Simulation summary

| formula | symmetry | case | theory | remark | result |
|---|---|---|---|---|---|
| ordered GeSe0.75S0.25 | P-1 | interstitial P atom (P_i), an ordered alloy, with the pure elements as reservoirs | rev-vdW-DF2 with HSE06 band edges | a lower state may be missing; not checked against measurements | defect formation energy at mid-gap 0.98 eV; equilibrium charge state for a mid-gap Fermi level -1 e |
| Ga3AlP4 | P-43m | Zr on Al's site, an ordered alloy, with the pure elements as reservoirs | rev-vdW-DF2 with HSE06 band edges | not checked against measurements | defect formation energy at mid-gap 1.29 eV; equilibrium charge state for a mid-gap Fermi level 1 e |
| ceria (CeO2) | Fm-3m | Mn on Ce's site, with the pure elements as reservoirs | HSE | a hybrid suits this metal reservoir poorly; not checked against measurements | defect formation energy at mid-gap 7.72 eV; equilibrium charge state for a mid-gap Fermi level -1 e; defect formation energy of the +3 charge state for EF at the valence band edge 5.84 eV; defect formation energy of the +2 charge state for EF at the valence band edge 6.07 eV; defect formation energy of the +1 charge state for EF at the valence band edge 6.92 eV; defect formation energy of the -1 charge state for EF at the valence band edge 9.54 eV |
| ordered ZnSe0.25S0.75 | P-43m | interstitial Na atom (Na_i), an ordered alloy, with the pure elements as reservoirs | HSE | a lower state may be missing; not checked against measurements | defect formation energy at mid-gap 0.25 eV; equilibrium charge state for a mid-gap Fermi level 1 e; defect formation energy of the +1 charge state for EF at the valence band edge -1.26 eV |
| tetragonal barium titanate | - | Ti-site Sr (SrTi), with the pure elements as reservoirs | HSE | the perfect host is probably unstable at 0 K; a hybrid suits this metal reservoir poorly; not checked against measurements | defect formation energy at mid-gap 4.95 eV; equilibrium charge state for a mid-gap Fermi level -2 e; defect formation energy of the 0 charge state for EF at the valence band edge 6.83 eV; defect formation energy of the -2 charge state for EF at the valence band edge 8.29 eV |
| orthorhombic antimony selenide | Pnma | Sb-site vanadium, on the 4c site with 5 Se neighbours at a mean 2.84 Å, with the pure elements as reservoirs | HSE | a hybrid suits this metal reservoir poorly; not checked against measurements | defect formation energy at mid-gap -1.77 eV; equilibrium charge state for a mid-gap Fermi level -1 e; defect formation energy of the +1 charge state for EF at the valence band edge -2.01 eV; defect formation energy of the 0 charge state for EF at the valence band edge -1.73 eV; defect formation energy of the -1 charge state for EF at the valence band edge -1.05 eV; defect formation energy of the -2 charge state for EF at the valence band edge 0.35 eV |
| GeAsSe | Pnna | interstitial K, with the pure elements as reservoirs | rev-vdW-DF2 with HSE06 band edges | a lower state may be missing; not converged with the cell's size; not checked against measurements | defect formation energy at mid-gap -0.97 eV; equilibrium charge state for a mid-gap Fermi level 1 e |
| Dy₂O₃ | Ia3̄, #206 | rhodium at the dysprosium position, at the 8a Wyckoff position, CN = 6 (O), d_avg = 2.28 Å, Δμi = 0 for all exchanged species, referenced to the pure elements | r2SCAN with HSE06 band edges | the guest's 4f shell is frozen; not checked against measurements | defect formation energy at mid-gap 8.21 eV; equilibrium charge state for a mid-gap Fermi level 0.00 e |